crystal & space group & theory & density of electronic states g(E) within roughly 0.2 eV on either side of the Fermi level [states/eV per atom] \\
\hline
AlC2SiZr4 & P-6m2, no. 187 & WC & 0.379 \\